r2SCAN+rVV10 predicts that a-Se-Sb-Ge (20 at.% Sb and 15 at.% Ge, balance Se) (remark: a learned potential made the glass) has a mean Born charge (Ge) of 2.48 e, a mean Born charge (Sb) of 2.93 e and a mean Born charge (Se) of -1.48 e.